Computed values

When H substituting for N in TaN (P-62m) (1 in 18) is calculated with PBEsol, the density of states within about 0.4 eV of the Fermi level is 0.179 states/eV per atom.